First-principles data

formula & space group & system & functional & remark & result \\
\hline
bare Pt(111) surface & - & ordered monolayer of the alcohol C18H38O (R-OH → RO* + ½ H2, R = octadecyl), coverage 4.28 molecules nm⁻², 2 per surface cell & optB88-vdW on rev-vdW-DF2 geometries & not checked against measurements & average reaction energy per adsorbate (uncoated surface and gas as reference, negative = favourable) -1.71 eV \\
In-Ga-Zn oxide (amorphous, 1:4:1 metal atomic ratio) & - & O atom (bonded to 1 In and 2 Ga; 3.39 Å from the defect) at an O vacancy holding one H (charge -1; as H on metal; the missing O was bonded to 1 In, 2 Ga and 1 Zn; nearest metals Ga at 1.7 Å, Zn at 2.1 Å, In at 2.3 Å, Ga at 2.6 Å and Ga at 3.4 Å) & HSE06 on r²SCAN geometries & such values missed their lab check; a learned potential made the glass; metals trap two of the electrons, and in HSE06 such forms are almost never as stable as charge +1; includes a lasting rearrangement of the glass & nuclear quadrupole coupling constant C_Q of ¹⁷O 5.42 MHz \\
Co(cyclo[C(CHCH3)CHCHCHCH]) adsorbed on Co/Si-terminated CoSi2(110) & - & - & optB88-vdW//rev-vdW-DF2 & the same calculation in rev-vdW-DF2 missed its lab check; the surface itself rearranges & formation energy referenced to solid Co and gas-phase CH4 and H2 5.43 eV \\
atomic H adsorbed on Al/Ni-terminated NiAl(110) precovered with 1.2 iPr-dad per nm² & - & 1.64 nm² cell, iPr-dad: 1,4-diisopropyl-1,4-diazabutadiene & RPBE//rev-vdW-DF2 & the same calculation in rev-vdW-DF2 missed its lab check on clean surfaces; the clean surface's cell may differ in width & coverage-induced change in adsorption energy from the clean surface (positive if weaker) 0.01 eV \\
F-terminated m-HfO2(-111) (18.3 F nm⁻²) & - & S atom (in F3S, which has no bond to the surface; bonded to 3 F) of reacted SF4 (split into F3S (with no bond to the surface) and F (on Hf)), surface coverage 0.76 nm⁻² & r²SCAN ΔSCF on r²SCAN+rVV10 geometries & not checked against measurements; the surface is metastable, as it has a lower form; other products may be lower; less sure, as electrons probably drifted into a level that the hole pulls down & EB(S 2p3/2) − EB(S 2p3/2 of S bonded to 4 F in gas-phase SF4) 0.68 eV; final-state contribution to the S 2p3/2 core-level shift relative to S bonded to 4 F in gas-phase SF4 -1.51 eV \\
reaction SiH2Cl2* → SiHCl2* + H* on Ru/Si-terminated CsCl-type RuSi(110) with 2.1 trimethylenemethane (tmm) per nm² preadsorbed & - & 0.97 nm² cell, tmm: trimethylenemethane & rev-vdW-DF2 & not checked against measurements; the surface itself rearranges; the layer rearranges into a higher form than its reference, and a lower one may exist; an adsorbed state may be short-lived; it may split as it lands & reaction energy at infinite separation of the adsorbed species -0.53 eV \\
wurtzite GaN & P63mc & Mn on Ga's site next to interstitial Li, in its lowest form at each charge & DFT-r2SCAN & the pair may not be bound; not checked against measurements & (+1/+2) double donor level above the valence band 0.40 eV; rate of change with pressure of ET − EV for the (+2/+1) level 3 meV/GPa; pressure derivative of the (+2/+1) level depth below the conduction-band minimum 33 meV/GPa \\
m-zirconium(IV) oxide & - & defect pair of Ge incorporated on the Zr sublattice and N incorporated on the O sublattice, most stable geometry for each charge state & DFT-r2SCAN & not checked against measurements & relaxation volume in charge state +3 with the Fermi level at the valence band maximum 0.6 Å^3; relaxation volume at charge +3, Fermi level at the bottom of the conduction band 1.0 Å^3; strain derivative of the defect formation energy, dE_f/dε, for biaxial tension in the (001) plane, q = +3, EF at the VBM -65 meV/%; strain derivative of the defect formation energy under uniaxial tension along [100], charge state +3, Fermi level at the VBM 0 meV/% \\
zinc-blende ZnSe & F-43m, No. 216 & H at an interstitial site, q = +1 & DFT-PBEsol & its small supercell probably lowers the symmetry & minimum hydrogen–selenium separation r_min 1.50 Å; minimum hydrogen–zinc separation r_min 2.03 Å; hydrogen–zinc separation for the 2nd through 4th closest neighboring zinc atoms 3.16 Å; hydrogen–selenium separation for the 2nd through 4th closest neighboring selenium atoms 3.21 Å \\
rutile SnO2 & P42/mnm & Al on Sn's site next to Al on Sn's site, in its lowest form at each charge & DFT-HSE06 & the supercell may bias an open shell's anisotropy; not checked against measurements & P_min (q = 0), lowest principal value of the elastic dipole tensor Pij (P > 0 for expansion) -24.1 eV; median of the three elastic dipole tensor eigenvalues for the defect with charge 0 (positive when the crystal tends to expand) -15.6 eV; P1 in the 0 charge state (elastic dipole principal values ordered P1 ≥ P2 ≥ P3, positive for dilatation of the crystal) -14.9 eV \\
w-aluminium nitride & - & defect pair of Si incorporated on the Al sublattice and an Al vacancy, charge +1, spin 3/2, about C1 symmetry, nucleus: N with 3 Al at 1.87 to 1.89 Å, with the most spin & r²SCAN on HSE06 geometries & the ground state is unsure & ¹⁴N nuclear quadrupole coupling constant 5.44 MHz; atomic spin population (Voronoi partitioning) 0.814 electrons \\
lone Ti adatom on biaxially stretched single-layer WSe2 (1.5% tensile strain) & - & - & r²SCAN+rVV10 & - & adatom–Se bond length (shortest) at the lowest-barrier diffusion transition state 2.69 Å; hTS of the easiest hop (zero at the clean surface's outermost atom) 2.11 Å; Bader charge at the saddle point for the most favorable hop 0.58 e; magnitude of the Hirshfeld atomic spin population N↑ − N↓ of the adatom at the easiest hop's saddle point 3.05 μ_B \\
dipalladium silicide & P-62m, No. 189 & Fe2P structure, under uniaxial tensile stress along [2-1-10] & DFT-r2SCAN & - & lateral strain in the [0001] direction at 1% elongation -0.5 %; lateral strain in the [0001] direction at 2.5% elongation -1.1 %; lateral strain in the [0001] direction at 5% elongation -1.9 %; lateral strain in the [0001] direction at 7.5% elongation -2.9 %; lateral strain in the [0001] direction at 10% elongation -4.2 %; lateral strain in the [0001] direction at 12.5% elongation -5.4 % \\
hydroxylated α-cristobalite SiO2(101) (single silanols, 4.9 OH/nm²) & - & reaction O-In(NMe2)2* + NH3 → O-In(NH2)(NMe2)* + HNMe2 (co-reactant's ligand exchange; following O-H* + In(NMe2)3 → O-In(NMe2)2* + HNMe2; the grafted In is bonded to one O and one OH of the surface), 1.63 nm² supercell & r²SCAN+rVV10 & this method missed its lab check on barriers; a barrierless path may exist; a higher saddle may lie on the way; a lower path may exist; the path ends above the lowest product, and the step's own rise may be far lower; the saddle covers only a later part of the step; the starting surface has a lower form & overall barrier height including desorption, max(Ej − Ei) over all states i and later states j 1.61 eV \\
fluorinated monoclinic HfO2(-111) surface at a F coverage of 18.3 nm⁻² & - & reaction Hf* + TMEDA(g) → Hf(TMEDA)* (TMEDA = tetramethylethylenediamine) at a top Hf atom (originally bonded to 6 F; already out on the surface, 6.3 Å from its lattice site), for a reconstructed variant of the surface, lateral cell area 1.31 nm² & HSE06-D3(BJ)//r²SCAN+rVV10 & not checked against measurements; the surface has many rebuilt forms, and lower ones may exist; the surface is metastable, as it has a lower form & ΔE_uptake of the ligand -2.73 eV \\
the gas-phase protolysis TaH3Cp2 + HCOOH → TaH2(HCOO)Cp2 + H2 & - & - & ωB97X-D3(BJ) & - & new Ta–O bond length in the first product 2.16 Å; Mayer bond order of the first product's new tantalum–oxygen bond 0.72; Hirshfeld atomic charge of tantalum in product 1 0.40 e; length of the new H-H bond in the second product 0.76 Å; bond order (Mayer) of the H-H bond created in the second product 1.00 \\
HfO2 (polar orthorhombic Pca2₁) doped with Be on 3.12% of the cation sublattice and charge-balanced by vacancies on 1.56% of O sites & - & epitaxial constraint: polar phase (001), biaxial strain -2%, orientation of lowest energy for this phase, 1 SQS, Hf31BeO63 & DFT-r2SCAN & not checked against measurements & relative energy with respect to the ferroelectric Pca2_1 film -18.7 meV per formula unit \\
clean Al(111) surface & - & O atom (bonded to C and Al, and to Al of the surface) of intact adsorbed AlMe2(OiPr), surface coverage 0.91 nm⁻² & PBEsol ΔSCF on r²SCAN+rVV10 geometries & not checked against measurements & core-level O 1s binding-energy shift (relative to O bonded to C and Al in gaseous AlMe2(OiPr), after adding the adsorbate-free surface's work function) -0.52 eV \\
one additional H atom incorporated in an amorphous Ru80P20 matrix & - & saddle point that sets the percolation threshold energy in one cell, nearby Ru at 1.69, 1.71 and 1.75 Å & DFT-r2SCAN & a learned potential made the glass & AIM charge of H -0.21 e; H partial volume (approx.) 3.7 Å^3; maximum host-atom displacement (Ru atom) 0.24 Å \\
initially bare tetragonal SrTiO3(001), SrO-ended, after adsorbing 0.8 HF per nm² & - & 1.21 nm² cell & RPBE//r²SCAN+rVV10 & - & shift of the vacuum level from the unmodified surface, relative to the potential deep in the slab 0.53 eV \\
substitutional F on the O site in amorphous In-Ga-O (In:Ga = 1:1) & - & site average & r²SCAN + transition-state theory & a learned potential made the glass; not checked against measurements; a lower hop is often missed; one hop doesn't show how mobile it is & decimal logarithm of the per-second rate for F hopping to another site over the lowest barrier, charge +1, at 100 °C -3.6; decimal logarithm of the per-second rate for F hopping to another site over the lowest barrier, charge +1, at 250 °C 1.1; decimal logarithm of the per-second rate for F hopping to another site over the lowest barrier, charge +1, at 400 °C 3.7 \\
tungsten monocarbide & P-6m2, No. 187 & Ir incorporated on the W sublattice, chemical-potential range limited by precipitation of the pure elements or by vacancies forming spontaneously, without other compounds as competing phases & PBEsol on r²SCAN geometries & not checked against measurements & heat of solution of bulk iridium at the W-rich limit 1.90 eV; heat of solution of bulk iridium at the C-rich limit 1.41 eV \\
In-Ga-Zn oxide (amorphous, 1:3:2 metal atomic ratio) & - & H atom (of a hydroxyl; nearest O at 0.971 and 2.06 Å; its O has Ga at 1.88 Å (which has 5 O), Zn at 2.10 Å (5 O)) at an O vacancy holding two H (charge +2; as one H on metal and a hydroxyl; the missing O was bonded to 1 Ga and 3 Zn; nearest metals Zn at 1.8 Å, Zn at 1.9 Å, Ga at 2.2 Å, Zn at 2.9 Å and Ga at 3.3 Å) & LAK on r²SCAN geometries & such values missed their lab check, which had only other elements; a learned potential made the glass & C_Q(²H) 0.277 MHz; η (EFG) 0.08 \\
Mo-O bond breaking by HF(aq) plus H3O⁺(aq) in MoO3 modeled as a MoO2(OH)-OMoO2OH cluster & - & reactants plus 3 explicit H2O, preformed etchant complex conc. 1 M, incoming group attaches to the metal first & r²SCAN-D4/SMD//B3LYP-D4 & this method missed its lab check; rough, as its top isn't a saddle; the metal has fewer neighbors than in many solids, so may react far more easily than its film; the metal may hold too few waters; ωB97M-V's barriers on metals are below measured ones; forms with a further bridge, which can be much lower, were left out & ΔG‡ at 25 °C (maximum rise in G from the reactants or any prior minimum) 34.4 kJ mol⁻¹; log10 of the pseudo-first-order Eyring rate constant per bond in s⁻¹ at 25 °C and 1 mol/L preassociated etchant 6.8 \\